| formula | symmetry | theory | result |
|---|---|---|---|
| orthorhombic AlCr<sub>4</sub>B<sub>6</sub> | Cmmm | DFT (r2SCAN) | rms displacement at 298 K (B, a) 0.055 Å; rms displacement at 298 K (B, b) 0.057 Å; rms displacement at 298 K (B, c) 0.064 Å |
| NaTbO2 | I41/amd | DFT (r2SCAN) | rms displacement at 298 K (Na, c) 0.197 Å; rms displacement at 298 K (Na, perpendicular to c) 0.081 Å; rms displacement at 298 K (Tb, c) 0.067 Å; rms displacement at 298 K (Tb, perpendicular to c) 0.066 Å; rms displacement at 298 K (O, c) 0.085 Å; rms displacement at 298 K (O, perpendicular to c) 0.075 Å |
| Ba2YCr3O7 | Pmmm | r²SCAN+U | rms displacement at 298 K (Ba, a) 0.074 Å; rms displacement at 298 K (Ba, b) 0.071 Å; rms displacement at 298 K (Ba, c) 0.073 Å; rms displacement at 298 K (Y, a) 0.063 Å; rms displacement at 298 K (Y, b) 0.066 Å; rms displacement at 298 K (Y, c) 0.065 Å |
| orthorhombic VTi<sub>2</sub>O<sub>4</sub> | Fdd2 | r²SCAN+U | rms displacement at 298 K (Ti, a) 0.064 Å; rms displacement at 298 K (Ti, b) 0.069 Å; rms displacement at 298 K (Ti, c) 0.056 Å; rms displacement at 298 K (V, a) 0.057 Å; rms displacement at 298 K (V, b) 0.064 Å; rms displacement at 298 K (V, c) 0.063 Å |
| monoclinic Al<sub>5</sub>CuSe<sub>8</sub> | C2 | DFT (r2SCAN) | rms displacement at 298 K (Cu, a) 0.134 Å; rms displacement at 298 K (Cu, b) 0.132 Å; rms displacement at 298 K (Cu, c) 0.132 Å; rms displacement at 298 K (Al, a) 0.101 Å; rms displacement at 298 K (Al, b) 0.099 Å; rms displacement at 298 K (Al, c) 0.100 Å |
| monoclinic lanthanum yttrium sulfide (LaYS<sub>3</sub>) | P2<sub>1</sub>/m | DFT (r2SCAN) | rms displacement at 298 K (S, a) 0.093 Å; rms displacement at 298 K (S, b) 0.089 Å; rms displacement at 298 K (S, c) 0.092 Å |
| black dioptase (CuSiO3) | R-3 | DFT (r2SCAN) | rms displacement at 298 K (Cu, c) 0.077 Å; rms displacement at 298 K (Cu, perpendicular to c) 0.085 Å; rms displacement at 298 K (Si, c) 0.074 Å; rms displacement at 298 K (Si, perpendicular to c) 0.073 Å; rms displacement at 298 K (O, c) 0.090 Å; rms displacement at 298 K (O, perpendicular to c) 0.096 Å |
| tetragonal ScCaS<sub>2</sub>F | P4/nmm | DFT (r2SCAN) | rms displacement at 298 K (F, c) 0.104 Å; rms displacement at 298 K (F, perpendicular to c) 0.089 Å |